Calculated properties

CoRuGaGe in F-43m by r2SCAN -> imaginary part of the interband dielectric function at 3 eV 13, imaginary part of the interband dielectric function at 5 eV 6.5